DFT results

YGa₂AlAs₄ (space group I4̄2m, tetragonal); DFT-PBEsol; lowest optical phonon frequency at Γ (imaginary shown as negative) 55.12 cm-1
Na₂ZnSnCl₆ (space group R3, rhombohedral), on the lattice of Na2CdSnCl6; PET-MAD-S 1.6 (machine-learned potential); lowest optical phonon frequency at Γ (imaginary shown as negative) 37.67 cm-1
WSi3C4 (space group Amm2); HSE12s; lowest optical phonon frequency at Γ (imaginary shown as negative) 151.8 cm-1
In₂Al₂NAs₃ (space group P4̄m2, tetragonal); GFN1-xTB (tight binding); lowest optical phonon frequency at Γ (imaginary shown as negative) -39.17 cm-1
Pb4SiGe3 (space group P3m1), -0.75% biaxial strain in the (10-10) plane; SevenNet-0 (machine-learned potential); lowest optical phonon frequency at Γ (imaginary shown as negative) 13.85 cm-1
AgNCO (space group R-3), at 4 GPa; DFT-r2SCAN; lowest optical phonon frequency at Γ (imaginary shown as negative) 28.28 cm-1; average high-frequency dielectric constant 3.898; n_avg (long-wavelength limit, mean over directions) 1.974; refractive index difference ne − no 0.430
Rb₃Ag₃Sb₂ (space group R3̄m, rhombohedral), on the lattice of Cs3Ag3Sb2; DFT-PBEsol; lowest optical phonon frequency at Γ (imaginary shown as negative) 26.73 cm-1
IrIn₂ (space group C2/m, monoclinic), +3% biaxial strain in the (001) plane; DFT-PBEsol; lowest optical phonon frequency at Γ (imaginary shown as negative) 87.34 cm-1